{"formula": "Ir6ScV", "sg": "P4/mmm, #123", "xc": "RPA@r²SCAN", "formation energy referenced to the Pm-3m phases of VIr3 and ScIr3 [meV per atom]": -17.98}